First-principles data

At the N12-SX level, Cu2SiSe3 in Cc (-2.4% biaxial strain in the (010) plane, other dimensions held) shows a theoretical band gap Eg of 1.7 eV.
According to PBEsol, Fe5Ge in P-3m1 (on the lattice of Fe5Sn) has a mean distance to the closest neighbouring atom of 2.496 Å and a mean bond length between the Ge site and its 14 nearest neighbours of 2.706 Å.
At the AM05 level, ZrFeNi6 in P4/mmm, No. 123 shows a D(E) averaged from about 0.2 eV below to about 0.2 eV above EF of 0.542 states/eV per atom, a near-EF spin polarization of -30.56 % and a largest local spin magnetic moment μ_spin of 2.999 Bohr magnetons.
According to r²SCAN, Sn3Cd4SeTe6 in C2/m, No. 12 has a ΔEf of -0.4 eV atom⁻¹.